First-principles data

Calculations on the aqueous equilibrium [Sb(OH)6]⁻ + C3H4O4 ⇌ [Sb(C3H2O4)(OH)4]⁻ + 2 H2O (ligand, in any protonation state: malonate) with PBE0-D3(BJ)/SMD//B3LYP-D4 with 12 explicit outer waters (remark: not checked against measurements, and ωB97M-V/SMD's mean absolute error on binding constants is 2.5 log units) yield a log10 equilibrium constant (25 °C) of 5.4.
Calculations on the ligand exchange [RuO(OH)4] + C4H6O6 → [RuO2(C4H4O6)(H2O)] + 2 H2O in water (ligand, in any protonation state: L-tartrate) with ωB97M-V/C-PCM//B3LYP-D4 with no outer waters (remark: not checked against measurements, and ωB97M-V/SMD's mean absolute error on binding constants is 9.3 log units) yield a log10 equilibrium constant (25 °C) of -2.0.
With ωB97M-V/SMD//B3LYP-D4 with 12 explicit outer waters, we obtain for the reaction [TiO(H2O)5]²⁺ + C6H5NO2 ⇌ [TiO(C6H5NO2)(H2O)4]²⁺ + H2O in aqueous solution (ligand, in any protonation state: picolinate) (remark: not checked against measurements, and ωB97M-V/SMD's mean absolute error on binding constants is 2.5 log units) a log10 equilibrium constant (25 °C) of 2.0 and a standard-state reaction Gibbs free energy (25 °C) of -11.2 kJ/mol.
With r2SCAN-D4/SMD//B3LYP-D4 with no outer waters and a literature proton hydration energy, we obtain for the aqueous equilibrium [Sn(SO4)(OH)2(H2O)3] + HSO4⁻ + H⁺ ⇌ [Sn(HSO4)(SO4)(OH)(H2O)3] + H2O (ligand, in any protonation state: sulfate) (remark: not checked against measurements, and ωB97M-V/SMD's mean absolute error on binding constants is 9.3 log units) a log10 equilibrium constant (25 °C) of -3.1.
Calculations on the solution-phase exchange [TeO(H3SiO4)(OH)4]⁻ + H4SiO4 ⇄ [TeO(H3SiO4)2(OH)3]⁻ + H2O (solvent: water) (ligand, in any protonation state: silicate) with PBE0-D3(BJ)/SMD//B3LYP-D4 with no outer waters (remark: not checked against measurements, and ωB97M-V/SMD's mean absolute error on binding constants is 9.3 log units) yield a log10 equilibrium constant (25 °C) of 1.0.
Calculations on the solution-phase reaction [TaO(OH)4(H2O)]⁻ + C9H7NO ⇌ [TaO(C9H6NO)(OH)3]⁻ + 2 H2O in water (ligand, in any protonation state: 8-hydroxyquinolinate) with ωB97M-V/SMD//B3LYP-D4 with no outer waters (remark: not checked against measurements, and ωB97M-V/SMD's mean absolute error on binding constants is 9.3 log units) yield a log10 equilibrium constant (25 °C) of 7.0 and a standard-state reaction Gibbs free energy (25 °C) of -40.1 kJ/mol.
With PBE0-D3(BJ)/SMD//B3LYP-D4 with 12 explicit outer waters, we obtain for the aqueous equilibrium [MoO(OH)3(H2O)] + C2H4O2 ⇌ [MoO(C2H3O2)(OH)2(H2O)2] (ligand, in any protonation state: acetate) (remark: not checked against measurements, and ωB97M-V/SMD's mean absolute error on binding constants is 2.5 log units) a log10 equilibrium constant (25 °C) of 1.5.
With ωB97M-V/SMD//B3LYP-D4 with 12 explicit outer waters, we obtain for the ligand exchange [Hf(OH)4(H2O)2] + C5H2F6O2 → [Hf(C5HF6O2)(OH)3(H2O)] + 2 H2O in water (ligand, in any protonation state: hexafluoroacetylacetonate) (remark: not checked against measurements, and ωB97M-V/SMD's mean absolute error on binding constants is 2.5 log units) a log10 equilibrium constant (25 °C) of 9.8 and a standard-state reaction Gibbs free energy (25 °C) of -56.1 kJ/mol.